Crystal	Space group	System	Functional	Remark	Relative energy ΔE with respect to the preferred site at the step [eV]
nickel monoaluminide	Pm-3m	H atom adsorption on the (110) surface, unreconstructed vicinal (5 4 -1) surface, steps along [1-11], 10.5 Å terraces, one H per 9.9 Å of step, H at the step bonded to 1 step-foot Ni and 1 terrace Ni	DFT-PBEsol	not checked against measurements; on a coarse k-mesh; may be a saddle	0.21